crystal; symmetry; system; functional; strain perpendicular to the (110) plane [%]
B11 TiAg; P4/nmm; +0.8% biaxial strain in the (110) plane; r2SCAN; -1.126